First-principles data

Q: What does r²SCAN give for Pb2Si7C (R3m, #160)?
A: The V/N is 21.4 A^3/atom.

Q: What does MACE-MPA-0 (machine-learned potential) give for TaW6Al (P4/mmm)?
A: The C44 is 95.27 GPa, the VRH Poisson's ratio is 0.349, the longitudinal wave velocity of the polycrystalline aggregate is 5.005 km/s, the isotropic aggregate V_S is 2.410 km/s and the Debye characteristic temperature from elastic data is 319.4 K.